Calculated properties

According to r²SCAN+U, Cu2FeScO4 (#164) has a mean electron mass of 19.00 electron masses.
At the DFT-r2SCAN level, ZnTaO3F (P-1) shows an electrons per atom (filled shells, Zn 3d) of 9.9, a band centre from the valence band top (filled shells, Zn 3d) of -3.89 eV, an electrons per atom (filled shells, Ta 5d) of 2.3, a band centre from the valence band top (filled shells, Ta 5d) of -3.47 eV, an electrons per atom (filled shells, O 2p) of 5.0 and a band centre from the valence band top (filled shells, O 2p) of -2.22 eV.
According to r²SCAN+rVV10, CsKNpS3 (#15) has an electron density of states mass of 7.4 m_e, an effective density of conduction states at 300 K of 5.1e+20 per cm³, a distance to the next conduction band of its spin of 0.03 eV, a distance to the conduction bottom of the other spin of 1.12 eV, a hole mass of 5.3 m_e and a hole density of states mass of 4.5 m_e.
According to DFT-r2SCAN, LuY7O12 (#24) has an electron density of states mass of 0.55 m_e, an effective density of conduction states at 300 K of 1e+19 per cm³, a distance to the next conduction band of 0.50 eV, a hole mass of 4.5 m_e, a hole density of states mass of 6.9 m_e and an effective density of valence states at 300 K of 4.5e+20 per cm³.
At the r²SCAN+SOC level, NaCd2ScCl8 (#10) shows a valence spin splitting of 0.00 meV, a valence spin splitting coefficient α of 0.00 eV Å, a conduction spin splitting of 0.00 meV and a conduction spin splitting coefficient α of 0.00 eV Å.
According to DFT-r2SCAN, Ti5SnSb2 (#140) has a magnetisation of 0.043 T and a spin polarisation at Fermi level of 15 %.
According to DFT-r2SCAN, Y4Ge5Si2 (#10) has an elastic constant (C46) of 8.5 GPa.
At the DFT-r2SCAN level, ordered Hf0.5Zr0.5Ni2Ga (#187) shows a states at the Fermi level of 0.60 per eV per atom.
According to r²SCAN+rVV10, Cs2RbAg2Br7 (#139) has a wavelength (dip in reflectance) of 470 nm and a reflectance (dip in reflectance) of 1 %.
At the r²SCAN+rVV10 level, Ti2TaTe6 (#12) shows a wavelength (dip in reflectance) of 580 nm and a reflectance (dip in reflectance) of 30 %.
At the DFT-r2SCAN level, Ti2Rh5Au (#55) shows a mean Bader charge (Ti) of 1.57 e, a mean Bader charge (Rh) of -0.48 e and a mean Bader charge (Au) of -0.73 e.
According to DFT-r2SCAN, Y2RhGa3 (#8) has a nearest neighbours (Rh–Ga) of 2.52 Å, a nearest neighbours (Ga–Ga) of 2.56 Å and a nearest neighbours (Y–Ga) of 3.00 Å.
According to DFT-r2SCAN, TiVRh (#65) has a states at the Fermi level of 0.53 per eV per atom.
According to r²SCAN+rVV10, Ba2CaAu3Bi4 (#115) has a calculated band gap of 0.00 eV.
According to DFT-r2SCAN, K2Zn3SnP4 (#8) has an energy of formation of -0.46 eV per atom.
According to DFT-r2SCAN, TiCoPdAl (#216) has a states at the Fermi level of 0.39 per eV per atom.